DFT results

RaTe (radium telluride) (No. 225) was studied in PBE, where its net spin moment equals 0.00 μ_B/atom.